Calculated properties

Within DFT-HSE06, a threefold-coordinated C adatom atop a second-layer C, bonded to three Si and carrying a dangling bond, near the SiO2/4H-SiC interface on the polar faces (0.5 Å into the amorphous SiO2 from interface 1, the Si face, (0001), of 4H-SiC against SiO2, total charge +1, reaction: among the atoms of C-H + H on an anion, a step that breaks C-H and C-H and forms C-C, Si-C and H-H) (remark: one path at one site in one model; this method missed its lab check) is found to have an energy of the initial state relative to the neutral dangling bond alone, H2 in the gas and a hole at the valence edge of 4H-SiC of -4.53 eV and an energy of the final state relative to the neutral dangling bond alone, H2 in the gas and a hole at the valence edge of 4H-SiC of -2.43 eV.